[r2SCAN with HSE06 band edges] Ca2Ti3O8 (space group C2/m), Ca on Ti's site, site 4h at 0 0.27 0.5 (remark: further charges may be stable): N_unpaired (q = -1) = 1, N_unpaired (q = -2) = 0.00